DFT results

crystal & space group & system & theory & remark & segregation energy at the site closest to the fault plane (negative = bound) [eV] & E$_{seg}$ at the most stable site near the fault, negative for binding [eV] \\
\hline
Ru & No. 225 & Sc substituting for Ru at an intrinsic stacking fault (ISF) on (111) & r²SCAN (VASP) & not checked against measurements & 0.455 & -0.113 \\